First-principles data

Within DFT-PBEsol, monoclinic Ca2PdPtIn in C2 is found to have an aggregate compressional wave velocity VP of 3.848 km s⁻¹, a polycrystalline shear wave velocity of 1.984 km s⁻¹ and a Debye temperature from elastic constants of 235.3 K.
Tantalum replacing hafnium (site 2 of 2) in tetragonal ordered Hf0.6Ti0.4N in I4/mmm (1 in 15) was studied in DFT (r2SCAN) (remark: doubtful), where its substitutional energy equals 1.5 eV.
monoclinic PbGeGa2F10 in C2 was studied in HLE17, where its average electron effective mass equals 0.72 m_e.
the tetragonal RhCo8 (1 0 0) surface in I4/mmm (14.9 Å film) was studied in DFT (r2SCAN), where its density of states N(E) averaged over approximately EF ± 0.2 eV equals 0.779 states/eV per atom, its spin polarization near the Fermi level equals -64.58 % and its largest on-site spin moment equals 2.172 μB.
the monoclinic CoNiCu4 (0 1 0) surface in Cm (3.7 Å film) was studied in DFT (r2SCAN), where its magnetization M equals 0.5 μB/atom.
monoclinic La5ScAs2S in Cm was studied in DFT (r2SCAN), where its formation energy from the elements equals -1.2 eV per atom.
the monoclinic BaPdO3 (1 0 0) surface in C2/m (9.7 Å film) was studied in r2SCAN+rVV10, where its E_surf equals 0.7 J/m².
Neutral magnesium on the scandium site (site 1 of 2) in monoclinic Mg3Sc2SiO8 in Cm (28-atom cell) was studied in DD-r2SCANH, where its calculated largest eigenvalue gap in the neighborhood of the Fermi level equals 3.505 eV, its calculated HOMO-LUMO gap equals 3.323 eV, its net spin magnetic moment per cell equals 1 μB and its largest on-site spin moment equals 0.798 μB.
the orthorhombic Rb3AuSn4 (1 0 0) surface in Pmmn (10.6 Å film) was studied in DFT-PBEsol, where its IP equals 3.0 eV.
Within hybrid DFT (HSE06), monoclinic Ge4Si3 in Cm is found to have a calculated largest eigenvalue gap in the neighborhood of the Fermi level of 1.038 eV and a calculated HOMO-LUMO gap of 1.038 eV.
Manganese replacing vanadium in tetragonal VW2 in I4/mmm (1 in 9) was studied in BEEF-vdW, where its density of states N(E) averaged over approximately EF ± 0.4 eV equals 0.495 states/eV per atom.
Within hybrid DFT (HSE06), lead replacing indium (site 1 of 2) in trigonal Sr9In3O2 in P-3 (1 in 9) is found to have a density of states N(E) averaged over approximately EF ± 0.4 eV of 0.653 states/eV per atom.
Within DFT (r2SCAN), Zn substituting for Cu in CsK4CuO2Se in P4/mmm (1 in 4) (remark: doubtful: the moment doesn't fit the electron count, so bands are partly filled on this k-mesh) is found to have a net spin magnetic moment per cell of 0.754 μB and a largest on-site spin moment of 0.034 μB.
Antimony replacing silicon in tetragonal SrCu2SiS4 in I-42m (1 in 4) was studied in PET-MAD-S 1.6 (machine-learned potential), where its substitutional energy equals 3.3 eV.
the trigonal CaIr2O6 (11-20) surface in P-31m (5.2 Å film) was studied in DFT-PBEsol, where its magnetization M equals 0.0 μB/atom.
Within DFT (r2SCAN), monoclinic Rb2CaBr4 in C2/m is found to have a volume per atom of 36 Å3/atom.
Within revTPSS, a neutral Ti vacancy (next to 1 N and 2 O) in Ti8N4O in P-4m2 (26-atom cell) is found to have a density of states N(E) averaged over approximately EF ± 0.4 eV of 0.591 states/eV per atom.
Within MACE-MPA-0 (machine-learned potential), monoclinic CaNi2In2 in C2/m is found to have a volume per atom of 21 Å3/atom.
tetragonal BaAu2InBi in I-4m2 was studied in hybrid DFT (HSE06), where its density of states N(E) averaged over approximately EF ± 0.4 eV equals 0.406 states/eV per atom.
Within HSEsol, the hexagonal Ti3Ni3GeSi2 (10-10) surface in P-62m (15.8 Å film) is found to have a work function Φ of 3.6 eV.
Within DFT-PBEsol, the tetragonal TaMn4Al3 (1 1 0) surface in P4/mmm (6.3 Å film) (remark: doubtful) is found to have a density of states N(E) averaged over approximately EF ± 0.2 eV of 0.716 states/eV per atom and a spin polarization near the Fermi level of -54.00 %.
Within MACE-MPA-0+D3(BJ) (machine-learned potential), BeSiP2 in I-42d is found to have a second-order elastic constant C44 of 79.65 GPa, a Hill-averaged Poisson ratio of 0.272, an aggregate compressional wave velocity VP of 8.526 km s⁻¹, a polycrystalline shear wave velocity of 4.773 km s⁻¹ and a Debye temperature from elastic constants of 626.5 K.
Oxygen replacing nitrogen (site 5 of 5) in trigonal In4Al2N5P in P3m1 (1 in 15) was studied in DFT (r2SCAN) (remark: doubtful), where its substitutional energy equals -2.0 eV.
Within DFT (LDA), a neutral mercury monovacancy (site 1 of 3) in trigonal Hg3Zn5S6Se2 in P3m1 (48-atom cell, from the pure elements) (remark: doubtful: it includes the strain energy of another functional's geometry) is found to have a defect formation energy of 2.0 eV.
Within DFT (r2SCAN), a (001) film of KNaZnSe2 (about 8 Å thick (on the ordered crystal's own axes), with S for the outermost Se) is found to have an IP of 4.8 eV.
Within HSE12s, a (001) thin film of Ba2Sr2Zn (about 13 Å thick (on the ordered crystal's own axes), with Eu for the outermost Sr) is found to have a density of states N(E) averaged over approximately EF ± 0.2 eV of 0.968 states/eV per atom, a spin polarization near the Fermi level of 31.52 % and a largest on-site spin moment of 7.328 μB.
A neutral potassium monovacancy in tetragonal KNaS in P4/nmm (24-atom cell, from the pure elements) was studied in hybrid DFT (HSE06) (remark: doubtful: it includes the strain energy of another functional's geometry), where its defect formation energy equals 3.4 eV.
Within r2SCAN+D3(BJ), a 2D form of monoclinic NbWSnS6 in Cm (2 layers) is found to have a density of states N(E) averaged over approximately EF ± 0.2 eV of 0.351 states/eV per atom.
Within r2SCAN+rVV10, Bi2Se3 in P21/m (remark: doubtful: it includes the strain energy of another functional's geometry) is found to have a formation energy from the elements of -0.4 eV per atom. Experiment gives Bi2Se3 (R-3m) a formation enthalpy of -140.2 kJ/mol (298 K).
Within hybrid DFT (HSE06), selenium replacing antimony (site 1 of 6) in monoclinic In5Al3As2Sb6 in Pm (1 in 12) (remark: doubtful) is found to have a substitutional energy of 0.1 eV.
Within DFT (r2SCAN), phosphorus replacing nitrogen (site 4 of 5) in orthorhombic HfZr6C2N5 in Imm2 (1 in 10) (remark: doubtful: two programs disagree under PBEsol) is found to have a substitutional energy of 2.8 eV.
orthorhombic TaTe2Se2 in Pma2 was studied in DFT (r2SCAN), where its volume per atom equals 27 Å3/atom.